According to PBEsol, orthorhombic Be1 Na1 O4 Ta1 in No. 62 has a formation energy per atom of -2.56 eV per atom.
At the r2SCAN+rVV10 level, KPd3Bi4 in P-3m1 shows a formation energy per atom of -0.31 eV per atom.